Simulation summary

Formula, Space group, Theory, Volume [Å³ per atom]
Ti2SnO6, P-31m, r²SCAN, 10.8
In3SbS2, Pmn21, r2SCAN+rVV10, 24.5